Calculated properties

crystal & system & functional & c-axis lattice thermal conductivity at 300 K from the Boltzmann transport equation with r2SCAN [W/m·K] \\
\hline
tetragonal RbTaO$_3$ & temperature: 300 & r²SCAN & 4.12 \\